At the r2SCAN meta-GGA level, a Ga atom (bonded to 4 O; 3.55 Å from the defect) at an O vacancy (charge 0; the missing O was bonded to 2 In and 2 Zn; nearest metals Zn at 1.5 Å, Zn at 1.9 Å, In at 1.9 Å, In at 2.4 Å and Ga at 3.5 Å) in InGaZnO₄ (amorphous, quench rate = 270 K/ps) (remark: not checked against measurements; a learned potential made the glass; with the core hole its sign may differ) shows a Ga 1s binding energy shift in the initial-state approximation, relative to the Ga mean in the pristine film of -0.01 eV and an initial-state contribution to the Ga 1s binding energy shift, referenced to the same atom with no defect present of 0.13 eV.